transition-state theory on ωB97M(2)//PBE0-D3(BJ) predicts that the gas-phase reaction Te(OiPr)2 → TeH(OiPr) + Me2CO (remark: not checked against measurements) has a log10 k_uni (s⁻¹) in the high-pressure limit at 200 °C of -7.0, a log10 k_uni (s⁻¹) in the high-pressure limit at 300 °C of -3.4 and a log10 k_uni (s⁻¹) in the high-pressure limit at 400 °C of -0.8. transition-state theory on ωB97M-V//PBE0-D3(BJ) gives the gas-phase reaction BMe2(NHiPr) → BHMe2 + HN=CMe2 (remark: not checked against measurements) a log10 k_uni (s⁻¹) in the high-pressure limit at 200 °C of -11.2, a log10 k_uni (s⁻¹) in the high-pressure limit at 300 °C of -6.9 and a log10 k_uni (s⁻¹) in the high-pressure limit at 400 °C of -3.9. transition-state theory on CCSD(T)//PBE0-D3(BJ) predicts that the gas-phase reaction SnMe3(tBu) → SnHMe3 + Me2C=CH2 (remark: not checked against measurements) has a log10 k_uni (s⁻¹) in the high-pressure limit at 200 °C of -23.6, a log10 k_uni (s⁻¹) in the high-pressure limit at 300 °C of -17.0 and a log10 k_uni (s⁻¹) in the high-pressure limit at 400 °C of -12.4. transition-state theory on CCSD(T)//PBE0-D3(BJ) predicts that the gas-phase reaction Hf(NMe2)3(OiPr) → Hf(NMe2)3(OH) + propene (remark: not checked against measurements) has a log10 k_uni (s⁻¹) in the high-pressure limit at 200 °C of -17.2, a log10 k_uni (s⁻¹) in the high-pressure limit at 300 °C of -11.8 and a log10 k_uni (s⁻¹) in the high-pressure limit at 400 °C of -8.0. transition-state theory on PBE0-D3(BJ) gives the gas-phase reaction SnMe3(OEt) → SnMe3(OH) + C2H4 (remark: not checked against measurements) a log10 k_uni (s⁻¹) in the high-pressure limit at 200 °C of -14.1, a log10 k_uni (s⁻¹) in the high-pressure limit at 300 °C of -9.2 and a log10 k_uni (s⁻¹) in the high-pressure limit at 400 °C of -5.8. transition-state theory on ωB97M(2)//PBE0-D3(BJ) predicts that the gas-phase reaction Lu(OEt)3 → LuH(OEt)2 + MeCHO (remark: not checked against measurements; the saddle lies below the separated products) has a log10 k_uni (s⁻¹) in the high-pressure limit at 200 °C of -6.8, a log10 k_uni (s⁻¹) in the high-pressure limit at 300 °C of -2.3 and a log10 k_uni (s⁻¹) in the high-pressure limit at 400 °C of 0.8. transition-state theory on ωB97M-V//PBE0-D3(BJ) gives the gas-phase reaction TeH(NiPr2) → TeH(NHiPr) + propene (remark: not checked against measurements) a log10 k_uni (s⁻¹) in the high-pressure limit at 200 °C of -16.9, a log10 k_uni (s⁻¹) in the high-pressure limit at 300 °C of -11.6 and a log10 k_uni (s⁻¹) in the high-pressure limit at 400 °C of -7.8. transition-state theory on ωB97M-V//PBE0-D3(BJ) predicts that the gas-phase reaction InH2(NEtMe) → InH3 + MeN=CHMe (remark: not checked against measurements) has a log10 k_uni (s⁻¹) in the high-pressure limit at 200 °C of -1.2, a log10 k_uni (s⁻¹) in the high-pressure limit at 300 °C of 1.3 and a log10 k_uni (s⁻¹) in the high-pressure limit at 400 °C of 3.1. transition-state theory on r2SCAN-D4//PBE0-D3(BJ) predicts that the gas-phase reaction Si(NHEt)(OMe)3 → SiH(OMe)3 + HN=CHMe (remark: not checked against measurements) has a log10 k_uni (s⁻¹) in the high-pressure limit at 200 °C of -20.5, a log10 k_uni (s⁻¹) in the high-pressure limit at 300 °C of -14.6 and a log10 k_uni (s⁻¹) in the high-pressure limit at 400 °C of -10.5. transition-state theory on CCSD(T)//PBE0-D3(BJ) gives the gas-phase reaction Sr(OEt)2 → Sr(OH)(OEt) + C2H4 (remark: not checked against measurements) a log10 k_uni (s⁻¹) in the high-pressure limit at 200 °C of -15.1, a log10 k_uni (s⁻¹) in the high-pressure limit at 300 °C of -10.2 and a log10 k_uni (s⁻¹) in the high-pressure limit at 400 °C of -6.7. transition-state theory on PBE0-D3(BJ) predicts that the gas-phase reaction GeH3(NiPr2) → GeH2 + HNiPr2 (remark: not checked against measurements) has a log10 k_uni (s⁻¹) in the high-pressure limit at 200 °C of -9.3, a log10 k_uni (s⁻¹) in the high-pressure limit at 300 °C of -5.4 and a log10 k_uni (s⁻¹) in the high-pressure limit at 400 °C of -2.6. transition-state theory on CCSD(T)//PBE0-D3(BJ) gives the gas-phase reaction Se(OiPr)2 → Se(OH)(OiPr) + propene (remark: not checked against measurements) a log10 k_uni (s⁻¹) in the high-pressure limit at 200 °C of -12.4, a log10 k_uni (s⁻¹) in the high-pressure limit at 300 °C of -7.7 and a log10 k_uni (s⁻¹) in the high-pressure limit at 400 °C of -4.5. transition-state theory on r2SCAN-D4//PBE0-D3(BJ) gives the gas-phase reaction MoHBr4 → MoBr3 + HBr (remark: not checked against measurements; the products need a change of spin) a log10 k_uni (s⁻¹) in the high-pressure limit at 200 °C of -0.3, a log10 k_uni (s⁻¹) in the high-pressure limit at 300 °C of 2.2 and a log10 k_uni (s⁻¹) in the high-pressure limit at 400 °C of 4.0. transition-state theory on ωB97M(2)//PBE0-D3(BJ) gives the gas-phase reaction AsH2(OiPr) → AsH + iPrOH (remark: not checked against measurements; the products need a change of spin) a log10 k_uni (s⁻¹) in the high-pressure limit at 200 °C of -9.9, a log10 k_uni (s⁻¹) in the high-pressure limit at 300 °C of -5.8 and a log10 k_uni (s⁻¹) in the high-pressure limit at 400 °C of -3.0. transition-state theory on PBE0-D3(BJ) gives the gas-phase reaction ZrCl3(NHEt) → ZrHCl3 + HN=CHMe (remark: not checked against measurements; the saddle lies below the separated products) a log10 k_uni (s⁻¹) in the high-pressure limit at 200 °C of -7.4, a log10 k_uni (s⁻¹) in the high-pressure limit at 300 °C of -2.9 and a log10 k_uni (s⁻¹) in the high-pressure limit at 400 °C of -0.2. transition-state theory on ωB97M(2)//PBE0-D3(BJ) gives the gas-phase reaction TeH(OtBu) → Te + tBuOH (remark: not checked against measurements; the products need a change of spin) a log10 k_uni (s⁻¹) in the high-pressure limit at 200 °C of -4.5, a log10 k_uni (s⁻¹) in the high-pressure limit at 300 °C of -1.5 and a log10 k_uni (s⁻¹) in the high-pressure limit at 400 °C of 0.7. transition-state theory on CCSD(T)//PBE0-D3(BJ) predicts that the gas-phase reaction SnEtCl3 → SnHCl3 + C2H4 (remark: not checked against measurements) has a log10 k_uni (s⁻¹) in the high-pressure limit at 200 °C of -22.9, a log10 k_uni (s⁻¹) in the high-pressure limit at 300 °C of -16.6 and a log10 k_uni (s⁻¹) in the high-pressure limit at 400 °C of -12.2. transition-state theory on ωB97M-V//PBE0-D3(BJ) gives the gas-phase reaction ZnCl(OtBu) → ZnCl(OH) + Me2C=CH2 (remark: not checked against measurements) a log10 k_uni (s⁻¹) in the high-pressure limit at 200 °C of -13.4, a log10 k_uni (s⁻¹) in the high-pressure limit at 300 °C of -8.6 and a log10 k_uni (s⁻¹) in the high-pressure limit at 400 °C of -5.3. transition-state theory on r2SCAN-D4//PBE0-D3(BJ) predicts that the gas-phase reaction Hf(nPr)Cl3 → HfHCl3 + propene (remark: not checked against measurements; the saddle lies below the separated products) has a log10 k_uni (s⁻¹) in the high-pressure limit at 200 °C of 0.1, a log10 k_uni (s⁻¹) in the high-pressure limit at 300 °C of 2.4 and a log10 k_uni (s⁻¹) in the high-pressure limit at 400 °C of 4.0. transition-state theory on PBE0-D3(BJ) predicts that the gas-phase reaction ZnH(OH) → Zn + H2O (remark: not checked against measurements) has a log10 k_uni (s⁻¹) in the high-pressure limit at 200 °C of -15.8, a log10 k_uni (s⁻¹) in the high-pressure limit at 300 °C of -10.5 and a log10 k_uni (s⁻¹) in the high-pressure limit at 400 °C of -6.9. transition-state theory on CCSD(T)//PBE0-D3(BJ) gives the gas-phase reaction ZrCl3(O2CH) → ZrHCl3 + CO2 (remark: not checked against measurements; the saddle lies below the separated products) a log10 k_uni (s⁻¹) in the high-pressure limit at 200 °C of -6.7, a log10 k_uni (s⁻¹) in the high-pressure limit at 300 °C of -3.2 and a log10 k_uni (s⁻¹) in the high-pressure limit at 400 °C of -0.8. transition-state theory on r2SCAN-D4//PBE0-D3(BJ) gives the gas-phase reaction GaH2(vinyl) → GaH3 + C2H2 (remark: not checked against measurements) a log10 k_uni (s⁻¹) in the high-pressure limit at 200 °C of -8.3, a log10 k_uni (s⁻¹) in the high-pressure limit at 300 °C of -4.5 and a log10 k_uni (s⁻¹) in the high-pressure limit at 400 °C of -1.9. transition-state theory on CCSD(T)//PBE0-D3(BJ) predicts that the gas-phase reaction InH2Et → InH + C2H6 (remark: not checked against measurements) has a log10 k_uni (s⁻¹) in the high-pressure limit at 200 °C of -11.2, a log10 k_uni (s⁻¹) in the high-pressure limit at 300 °C of -6.9 and a log10 k_uni (s⁻¹) in the high-pressure limit at 400 °C of -3.9. transition-state theory on ωB97M(2)//PBE0-D3(BJ) gives the gas-phase reaction AsH2(SMe) → AsH + MeSH (remark: not checked against measurements; the products need a change of spin) a log10 k_uni (s⁻¹) in the high-pressure limit at 200 °C of -6.6, a log10 k_uni (s⁻¹) in the high-pressure limit at 300 °C of -3.0 and a log10 k_uni (s⁻¹) in the high-pressure limit at 400 °C of -0.5.